First-principles data

Si–Si bond cleavage in the SiGe cluster model SiH$_2$(OH)-Si(GeH$_3$)$_3$ by F⁻ in aqueous solution, 3 further explicit waters, etchant at 1 mol/L, associative path
functional: PBE0-D3(BJ)/SMD//B3LYP-D4
remark: this method missed its lab check
Gibbs free energy barrier at 25 °C (largest rise from the reactants or any preceding minimum): 46.0 kJ mol⁻¹
per-bond log10 TST rate (rate in s⁻¹) for 1 M etchant at T = 25 °C: 4.7

isolated neutral Mn–Sn atom pair, lowest electronic state found, the interaction energy over the bare nuclei's repulsion
functional: scalar-relativistic r²SCAN
remark: not checked against measurements
Coulomb screening function at an internuclear distance of 1.3 Å: 0.00325
Coulomb screening function at an internuclear distance of 1.4 Å: 0.00229
Coulomb screening function at an internuclear distance of 1.5 Å: 0.00157
Coulomb screening function at an internuclear distance of 1.6 Å: 0.00107
Coulomb screening function at an internuclear distance of 1.8 Å: 0.000411
Coulomb screening function at an internuclear distance of 2 Å: 4.32e-05

monoclinic HfO2 (P21/c), interstitial Ag, net spin 0 μB at charge +3 and 1 μB at charge +2
functional: DD-r²SCAN
remark: such values missed their lab check
ΔE$_{rel}$ at q = +3, initial geometry q = +2: 1.08 eV
electron–phonon coupling strength (Huang–Rhys factor) in charge state +3, from the geometry of charge state +2: 22
effective phonon energy ħΩ in charge state +3, along the +3/+2 configuration coordinate: 43 meV
ΔE$_{rel}$ at q = +2, initial geometry q = +3: 1.23 eV
electron–phonon coupling strength (Huang–Rhys factor) in charge state +2, from the geometry of charge state +3: 26
effective phonon energy ħΩ in charge state +2, along the +3/+2 configuration coordinate: 41 meV

the gas-phase dissociative ionization e⁻ + PtBr4 → PtBr3 + Br⁺ + 2 e⁻
functional: B2GP-PLYP-D3(BJ)//ωB97X-D3(BJ)
remark: not checked against measurements; a ground state's spin is unsure
thermochemical threshold E$_{th}$(0 K): 13.42 eV

Mo in place of one Al atom in the top plane of the Al/Sc-terminated Al3Sc(111) surface
functional: rev-vdW-DF2
z(Mo) − z(top atoms of clean surface): -0.27 Å
off-center displacement of Mo: 0.29 Å
closest molybdenum–aluminum contact distance: 2.76 Å
closest molybdenum–scandium contact distance: 2.80 Å
QTAIM charge of Mo: -1.10 e
Δr$_{max}$ (host atoms): 0.15 Å

amorphous Cu65Si35, melt-quenched, atoms at rest
functional: r²SCAN + Kubo-Greenwood on PBEsol geometries
remark: this method missed its lab check on glasses; a learned potential made the glass
ρ(T → 0): 118 μΩ·cm

amorphous Ga2O3, O atom (bonded to 3 Ga; 2.89 Å from the defect) at an O vacancy holding one H (charge +1; as H on metal; the missing O was bonded to 3 Ga; nearest metals Ga at 1.9 Å, Ga at 2.2 Å, Ga at 2.3 Å, Ga at 3.3 Å and Ga at 3.7 Å)
functional: r²SCAN
remark: not checked against measurements; a learned potential made the glass; without the cell's charged background, about 0.2 eV higher per unit of positive charge; with the core hole its sign may differ
initial-state ΔBE(O 1s) vs. the O mean in the defect-free film: -0.57 eV
initial-state ΔBE(O 1s) vs. the same atom without the defect: 0.02 eV

gas-phase reaction Zn(allyl)Cl → ZnCl + allyl
functional: ωB97M-V//PBE0-D3(BJ)
remark: not checked against measurements
enthalpy of bond dissociation at 298 K: 241.7 kJ mol⁻¹
Gibbs free energy of reaction at 298 K and 1 bar: 198 kJ mol⁻¹
Gibbs free energy of reaction at 500 K and 1 bar: 167 kJ mol⁻¹
Gibbs free energy of reaction at 700 K and 1 bar: 136 kJ mol⁻¹

a-InGaZnO$_4$ (cooling rate 3 K/ps), O atom (bonded to 1 In, 1 Ga and 1 Zn; 3.62 Å from the defect) at interstitial H (charge -1; as a hydroxyl; nearest metals Zn at 2.5 Å, Ga at 2.7 Å, Ga at 2.8 Å, Zn at 2.8 Å and In at 2.9 Å)
functional: HSE06 on r²SCAN geometries
remark: such values missed their lab check; a learned potential made the glass; metals trap two of the electrons, and in HSE06 such forms are almost never as stable as charge +1
oxygen-17 quadrupolar coupling C_Q: 5.30 MHz

clean Si(001)-(2×1) surface, reaction AsH3(g) → AsH2* + H* (dissociative adsorption; AsH2 goes to the Si atom and H to the Ge atom) at neighbouring atoms of two dimers in one row (bare Si and bare Ge), 2.36 nm² cell
functional: r²SCAN+rVV10
remark: not checked against measurements
pre-reaction adsorption energy, negative when bound: -0.99 eV

intermediate in the gas-phase formation of RhH(CO)$_2$ and AlH$_2$Cl from RhCl(CO)$_2$ and AlH$_3$ via ligand exchange, singlet, with both the old and the new bonds
functional: ωB97X-D3(BJ)
distance between the Al and Cl atoms that become bonded in the reaction: 2.24 Å
Al–Cl Mayer BO (bond made in the reaction): 0.73

wurtzite GaN doped with 4.17% Yb on the cation sites, stress-free, one quasi-random Ga46Yb2N48 cell
functional: r²SCAN
remark: not checked against measurements
a: 3.206 Å
unit-cell parameter c: 5.206 Å